Formula, Case, Method, Remark, P 2p XPS chemical shift relative to the defect-free host [eV]
indium phosphide, "H_{i}-Mg_{In} complex, charge 0, atom: P with 1 H at 1.41 Å and 3 In at 2.58 Å, 1.4 Å from the defect", PBEsol ΔSCF on r2SCAN geometries, "such values missed their lab check, which had only other elements; one k-point can split like atoms by about 0.3 eV", 0.69